First-principles data

beta-Ga2O3 (C2/m), Bi_Ga center, Ga sublattice position coordinated by 6 O atoms, mean separation 2.00 Å, total spin magnetization 1 μB (charge state +1), 0 μB (charge state 0)
functional: DD-r2SCAN
remark: such values missed their lab check
photon energy of vertical emission on electron capture at charge +1, if radiative: 1.69 eV
vertical absorption energy for exciting an electron from the defect at charge 0 to the conduction band: 3.79 eV

GaN, (Mg_Ga + v_Ga) complex, net magnetization 1 μB (q = +1), 0 μB (q = 0)
functional: DFT (r2SCAN)
remark: the spin is unsure; such energies were too low in their lab check
photon energy of vertical emission on electron capture at charge +1, if radiative: 1.26 eV
vertical absorption energy for exciting an electron from the defect at charge 0 to the conduction band: 2.14 eV
vertical emission energy for radiative hole capture at charge state 0: 0.22 eV
E_abs for hole photoemission to the valence band from q = +1 (vertical): 1.11 eV

alpha-Al2O3, Mo_i center, net magnetization 1 μB (q = +1), 0 μB (q = 0)
functional: hybrid DFT (HSE06)
remark: such energies were too low in their lab check
photon energy of vertical emission on electron capture at charge +1, if radiative: 1.02 eV
vertical absorption energy for exciting an electron from the defect at charge 0 to the conduction band: 3.23 eV
vertical emission energy for radiative hole capture at charge state 0: 4.88 eV
E_abs for hole photoemission to the valence band from q = +1 (vertical): 7.10 eV

4H-SiC, (C_Si + F_C) complex, on the hexagonal site of Si and the quasi-cubic site of C, magnetic moment 0 μB at charge +3 and 1 μB at charge +2, metastable configuration at charge +3
functional: HISS
remark: such values missed their lab check
photon energy of vertical emission on electron capture at charge +3, if radiative: 2.21 eV
vertical absorption energy for exciting an electron from the defect at charge +2 to the conduction band: 3.04 eV
vertical emission energy for radiative hole capture at charge state +2: 0.64 eV
E_abs for hole photoemission to the valence band from q = +3 (vertical): 1.47 eV

hexagonal La2O3 (P-3m1), N_O center, net magnetization 1 μB (q = 0), 0 μB (q = -1)
functional: DFT (r2SCAN)
remark: such energies were too low in their lab check
photon energy of vertical emission on electron capture at charge 0, if radiative: 1.80 eV
vertical absorption energy for exciting an electron from the defect at charge -1 to the conduction band: 3.41 eV

diamond (C), Ag_C center, net magnetization 2 μB (q = +1), 3 μB (q = 0)
functional: HISS
remark: the spin is unsure; such values missed their lab check
photon energy of vertical emission on electron capture at charge +1, if radiative: 4.20 eV
vertical absorption energy for exciting an electron from the defect at charge 0 to the conduction band: 4.54 eV
vertical emission energy for radiative hole capture at charge state 0: 1.48 eV
E_abs for hole photoemission to the valence band from q = +1 (vertical): 1.82 eV

monoclinic HfO2 (P21/c), (C_O + v_O) complex, O sites with 4 Hf ligands, mean bond length 2.20 Å, and 3 Hf ligands, mean bond length 2.08 Å, net spin moment 0 μB when the charge is +2 and 1 μB when it is +1, metastable geometry at charge +1
functional: hybrid DFT (HSE06)
remark: it has rearranged away from the named sites; one charge is never the lowest (negative U); such energies were too low in their lab check
photon energy of vertical emission on electron capture at charge +2, if radiative: 0.14 eV
vertical absorption energy for exciting an electron from the defect at charge +1 to the conduction band: 2.65 eV

ZrHfO4 (Pc), (v_O + H_i) complex, O site, 2 Hf + 2 Zr neighbours at a mean 2.19 Å, net moment 1 μB at charge 0 and 0 μB at charge -1, metastable form at charge 0
functional: DD-r2SCAN
remark: one charge is never the lowest (negative U); such values missed their lab check
photon energy of vertical emission on electron capture at charge 0, if radiative: 0.19 eV
vertical absorption energy for exciting an electron from the defect at charge -1 to the conduction band: 2.24 eV

cubic ZnS, v_S center, net magnetization 0 μB (q = +2), 1 μB (q = +1)
functional: hybrid DFT (HSE06)
remark: one charge is never the lowest (negative U); such energies were too low in their lab check
photon energy of vertical emission on electron capture at charge +2, if radiative: 0.40 eV
vertical absorption energy for exciting an electron from the defect at charge +1 to the conduction band: 2.44 eV
vertical emission energy for radiative hole capture at charge state +1: 0.93 eV
E_abs for hole photoemission to the valence band from q = +2 (vertical): 2.98 eV

monoclinic ZrO2 (P21/c), Ni_Zr center, spin-polarized, total moment 2 μB at charge state +2 and 1 μB at charge state +1, not the lowest-energy structure but a metastable one at charge state +1
functional: hybrid DFT (HSE06)
remark: the same atoms are lower as another defect; such energies were too low in their lab check
photon energy of vertical emission on electron capture at charge +2, if radiative: 3.84 eV

GaP, Os_Ga center, net magnetization 0 μB (q = +1), 1 μB (q = 0)
functional: hybrid DFT (HSE06)
remark: such energies were too low in their lab check
photon energy of vertical emission on electron capture at charge +1, if radiative: 1.09 eV
vertical absorption energy for exciting an electron from the defect at charge 0 to the conduction band: 1.48 eV
vertical emission energy for radiative hole capture at charge state 0: 0.78 eV
E_abs for hole photoemission to the valence band from q = +1 (vertical): 1.17 eV

HfSiO4 (I41/amd), F_O center, net magnetization 0 μB (q = +1), 1 μB (q = 0)
functional: DD-r2SCAN
remark: one charge is never the lowest (negative U); such values missed their lab check
photon energy of vertical emission on electron capture at charge +1, if radiative: 0.32 eV
vertical absorption energy for exciting an electron from the defect at charge 0 to the conduction band: 4.98 eV
vertical emission energy for radiative hole capture at charge state 0: 3.60 eV
E_abs for hole photoemission to the valence band from q = +1 (vertical): 8.27 eV

Si, (B_Si + N_Si) complex, net magnetization 0 μB (q = 0), 1 μB (q = -1)
functional: DD-r2SCAN
remark: such values missed their lab check
photon energy of vertical emission on electron capture at charge 0, if radiative: 0.20 eV
vertical absorption energy for exciting an electron from the defect at charge -1 to the conduction band: 0.35 eV
vertical emission energy for radiative hole capture at charge state -1: 0.80 eV
E_abs for hole photoemission to the valence band from q = 0 (vertical): 0.95 eV

bixbyite In2O3, Ag_In center, In sublattice position coordinated by 6 O atoms, mean separation 2.19 Å, total spin magnetization 0 μB (charge state 0), 1 μB (charge state -1)
functional: DD-r2SCAN
remark: the host also self-traps holes; such values missed their lab check
vertical emission energy for radiative hole capture at charge state -1: 1.23 eV
E_abs for hole photoemission to the valence band from q = 0 (vertical): 3.36 eV

cubic Y2O3 (Ia-3), N_O center, net magnetization 1 μB (q = 0), 0 μB (q = -1)
functional: hybrid DFT (HSE06)
remark: such energies were too low in their lab check
photon energy of vertical emission on electron capture at charge 0, if radiative: 2.13 eV
vertical absorption energy for exciting an electron from the defect at charge -1 to the conduction band: 4.29 eV

rhombohedral AlLaO3 (R-3c), v_La center, net magnetization 2 μB (q = -1), 1 μB (q = -2)
functional: DD-r2SCAN
remark: such values missed their lab check
photon energy of vertical emission on electron capture at charge -1, if radiative: 3.72 eV
E_abs for hole photoemission to the valence band from q = -1 (vertical): 2.53 eV

alpha-quartz SiO2 (P3221), (S_O + Sn_Si) complex, spin-polarized, total moment 1 μB at charge state +3 and 0 μB at charge state +2, not the lowest-energy structure but a metastable one at charge state +2
functional: HISS
remark: it has rearranged away from the named sites; one charge is never the lowest (negative U); an unsure charge correction; such values missed their lab check
photon energy of vertical emission on electron capture at charge +3, if radiative: 5.18 eV
vertical absorption energy for exciting an electron from the defect at charge +2 to the conduction band: 8.38 eV
vertical emission energy for radiative hole capture at charge state +2: 0.59 eV
E_abs for hole photoemission to the valence band from q = +3 (vertical): 3.80 eV

beta-Si3N4, (B_Si + v_N) complex, N sublattice position coordinated by 3 Si atoms, mean separation 1.73 Å, total spin magnetization 1 μB (charge state +1), 0 μB (charge state 0)
functional: hybrid DFT (HSE06)
remark: one charge is never the lowest (negative U); such energies were too low in their lab check
photon energy of vertical emission on electron capture at charge +1, if radiative: 3.31 eV
E_abs for hole photoemission to the valence band from q = +1 (vertical): 2.46 eV

AlN, Na_Al center, net magnetization 3 μB (q = +1), 2 μB (q = 0)
functional: DFT (r2SCAN)
remark: the spin is unsure; such energies were too low in their lab check
photon energy of vertical emission on electron capture at charge +1, if radiative: 4.03 eV
vertical absorption energy for exciting an electron from the defect at charge 0 to the conduction band: 4.88 eV
E_abs for hole photoemission to the valence band from q = +1 (vertical): 0.88 eV

zinc-blende SiGe (F-43m), (v_Ge + O_i) complex, chemically ordered alloy, total spin moment of 0 μ_B in the 0 charge state and 1 μ_B in the -1 charge state, with the -1 state in a metastable geometry
functional: hybrid DFT (HSE06)
remark: such energies were too low in their lab check
photon energy of vertical emission on electron capture at charge 0, if radiative: 0.27 eV
vertical absorption energy for exciting an electron from the defect at charge -1 to the conduction band: 0.60 eV
vertical emission energy for radiative hole capture at charge state -1: 0.49 eV
E_abs for hole photoemission to the valence band from q = 0 (vertical): 0.82 eV

CaF2 (Fm-3m), F_i center, net magnetization 1 μB (q = 0), 0 μB (q = -1)
functional: HISS
remark: such values missed their lab check
photon energy of vertical emission on electron capture at charge 0, if radiative: 5.17 eV
vertical absorption energy for exciting an electron from the defect at charge -1 to the conduction band: 10.24 eV
vertical emission energy for radiative hole capture at charge state -1: 0.36 eV
E_abs for hole photoemission to the valence band from q = 0 (vertical): 5.42 eV

rutile SnO2 (P42/mnm), Hg_Sn center, net magnetization 2 μB (q = 0), 1 μB (q = -1)
functional: DD-r2SCAN
remark: such values missed their lab check
photon energy of vertical emission on electron capture at charge 0, if radiative: 1.09 eV
vertical absorption energy for exciting an electron from the defect at charge -1 to the conduction band: 2.71 eV
vertical emission energy for radiative hole capture at charge state -1: 1.28 eV
E_abs for hole photoemission to the valence band from q = 0 (vertical): 2.90 eV

InP, Nb_In center, net magnetization 1 μB (q = +1), 2 μB (q = 0)
functional: DFT (r2SCAN)
remark: such energies were too low in their lab check
photon energy of vertical emission on electron capture at charge +1, if radiative: 0.45 eV
vertical absorption energy for exciting an electron from the defect at charge 0 to the conduction band: 0.69 eV
vertical emission energy for radiative hole capture at charge state 0: 0.34 eV
E_abs for hole photoemission to the valence band from q = +1 (vertical): 0.58 eV

tetragonal TiSrO3 (I4/mcm), Mo_Ti center, net magnetization 0 μB (q = +2), 1 μB (q = +1)
functional: HISS
remark: depends on the cell's size; may include a distortion of the host itself; such values missed their lab check
photon energy of vertical emission on electron capture at charge +2, if radiative: 0.25 eV
vertical absorption energy for exciting an electron from the defect at charge +1 to the conduction band: 2.44 eV
vertical emission energy for radiative hole capture at charge state +1: 1.61 eV
E_abs for hole photoemission to the valence band from q = +2 (vertical): 3.81 eV